Calculated properties

1. gaseous SiF2(NCO), name: difluoro(isocyanato)silicon: ωB97M-V//ωB97X-D3(BJ) contribution of silicon 3s atomic orbitals to the molecular orbital holding the excess electron in the relaxed anion 40 %, contribution of silicon 3p atomic orbitals to the molecular orbital holding the excess electron in the relaxed anion 31 %, contribution of fluorine 2p atomic orbitals to the molecular orbital holding the excess electron in the relaxed anion 12 %, contribution of nitrogen 2p atomic orbitals to the molecular orbital holding the excess electron in the relaxed anion 5 %, contribution from outside the free atoms' occupied shells to the extra electron's orbital in the optimised anion 5 %, root-mean-square radius of the excess electron's orbital at the optimized anion geometry 1.8 Å